Calculated properties

* gaseous W(O)H2, name: dihydridooxotungsten: ωB97M-V without VV10//ωB97X-D3(BJ) dipole moment 1.85 D
* SiH2F(SiH3) + H2O2 → SiH2F(OSiH3) + H2O (in water), in pure water, 1 M undissociated molecules, continuum solvation only: r2SCAN-D4/SMD//B3LYP-D4 (remark: checked against only a few measurements) Gibbs energy of reaction at 25 °C -524.1 kJ/mol
* ruthenium monoaluminide in Pm-3m, cubic, Ge on the Ru site (Ge_Ru): r2SCAN Bader charge of Ge -0.86 e, magnetic moment of Ge 0.0 μB, relaxation volume 3.2 Å³, shortest Ge-Al distance 2.73 Å, shortest Ge-Ru distance 2.89 Å
* CH2/NiAl(110), clean surface, undissociated, 1.08 molecules/nm²: vdW-DF2 shortest bond from adsorbate C to surface Al 1.98 Å
* perovskite-phase SrTiO3 with Ba occupying 1 of the Sr sites in 4 formula units, (111) film clamped to the lattice of SrRuO3, space group Pm: r2SCAN+rVV10 (remark: not checked against measurements; for one orientation of the dopants) mean bond length of Ba 2.792 Å, shortest bond of Ba 2.741 Å, effective coordination number of Ba 12.0, largest displacement of Ba from its ideal site 0.05 Å, mean bond length of Sr 2.759 Å, shortest bond of Sr 2.694 Å
* second intermediate in the aqueous cleavage of the Hf-O bond of Hf(OH)3-OHf(OH)3 (a cluster model of HfO2) by F⁻, 1 further explicit water, etchant at 1 mol/L, a path on which the metal first binds the new group; at this point: with the bond whole and a new group other than water on the metal: ωB97M-V/SMD//B3LYP-D4 Hf-O Wiberg bond order (bond to the leaving group) 0.49, intrinsic atomic orbital charge on the central Hf 1.83 e, intrinsic atomic orbital charge on the leaving O -0.82 e, Hf-F Wiberg bond order (new bond) 0.66
* gaseous Hf(NH2)(NMe2)⁺, doublet, cation of: amido(dimethylamido)hafnium: ωB97X-D3(BJ) Hirshfeld charge on the Hf atom 0.95 e, Hirshfeld charge on the amido ligand -0.05 e, Hirshfeld charge on the dimethylamido ligand 0.10 e, Hirshfeld spin population on the Hf atom 0.96, Hirshfeld spin population on the amido ligand 0.02, Hirshfeld spin population on the dimethylamido ligand 0.02
* the aqueous cleavage of the Si-Si bond of SiH-Si at a corner of a ten-atom cage cut from silicon and capped with H, as on a (111) face (a cluster model of silicon) by HF, 3 further explicit waters, etchant at 1 mol/L, associative path: ωB97M-V/C-PCM//B3LYP-D4 (remark: this method missed its lab check; the change with temperature is unreliable) log10 of the Eyring rate per bond in s⁻¹ (80 °C, 1 mol/L of etchant) -8.9
* reaction Ni(dmap)2* → Ni(CH3N(CH2)CH2CH(CH3)O)(dmap)* + H* on Ni(111), dmap: 1-dimethylamino-2-propoxide: r2SCAN+rVV10//rev-vdW-DF2 (remark: this method puts whole depositions too far uphill; its magnetic state may differ from rev-vdW-DF2's) reaction energy (each species adsorbed separately) -0.42 eV
* gaseous MoF3Cl3, name: trichlorotrifluoromolybdenum: ωB97X-D3(BJ) Hirshfeld charge on the Mo atom 0.92 e, least positive Hirshfeld charge on one F atom -0.20 e, most positive Hirshfeld charge on one F atom -0.19 e, least positive Hirshfeld charge on one Cl atom -0.12 e, most positive Hirshfeld charge on one Cl atom -0.11 e
* rhombohedral lanthanum aluminum oxide in R-3c, rhombohedral, Cu on the Al site (Cu_Al), lowest-energy structure taken separately for each charge: r2SCAN (remark: rough, as the host's stress is far from linear; not checked against measurements) relaxation volume (charge -1, Fermi level at the valence band top) 8.3 Å³, relaxation volume (charge -1, Fermi level at the conduction band bottom) 9.3 Å³
* amorphous InGaZnO_x (In/Ga/Zn molar ratio 1/1/2), O atom (bonded to 1 In, 1 Ga and 1 Zn; 2.82 Å from the defect) at an O vacancy (charge 0; the missing O was bonded to 2 In and 2 Zn; nearest metals Zn at 1.7 Å, In at 1.7 Å, In at 2.3 Å, Zn at 3.0 Å and Ga at 3.5 Å): HSE06 on r2SCAN geometries (remark: such values missed their lab check; a learned potential made the glass; the structure isn't a minimum in HSE06) quadrupole coupling C_Q of ¹⁷O 4.47 MHz
* a-InGaZnO4 (cooling rate 270 K/ps), O atom (bonded to 2 In and 1 Ga; 3.11 Å from the defect) at an O vacancy (charge +2; the missing O was bonded to 2 In and 1 Zn; nearest metals Zn at 2.0 Å, In at 2.0 Å, In at 2.6 Å, Ga at 3.1 Å and Ga at 3.2 Å): LAK on r2SCAN geometries (remark: such values missed their lab check; a learned potential made the glass) quadrupole coupling C_Q of ¹⁷O 4.67 MHz
* an O vacancy near the interface of amorphous HfO2 on amorphous InGaZnO4, 0.0 Å into the amorphous HfO2 from interface 1, total charge +1, reaction: H in the O vacancy → the vacancy + H on a nearby anion: HSE06 (remark: one path at one site in one model; an end point may not be fully relaxed; may include a change elsewhere in the stack; the path dips below its start; not checked against measurements) reaction energy (final less initial state) -0.12 eV
* CH3CH(CH3)OH* → CH3C(CH3)OH* + H* on EtCp-precovered Ru(0001) (1.9 EtCp/nm²), in-plane cell area 1.59 nm²: harmonic transition-state theory on RPBE//rev-vdW-DF2 (remark: any barrier to entering the layer is left out; may be too fast, as any rise to the separated fragments isn't counted) log10 of the reaction probability per collision from the gas (300 °C, if the layer doesn't block it) -19.2
* wurtzite-type AlN with calcium substituted on 16.7% and germanium on 16.7% of the cation sites, fully relaxed, single Al32Ca8Ge8N48 SQS, single domain: PBEsol (remark: not checked against measurements) piezoelectric constant e33 1.24 C/m², piezoelectric constant e31 -0.57 C/m², piezoelectric constant e15 -0.38 C/m², piezoelectric constant e31,f of a clamped film -1.03 C/m²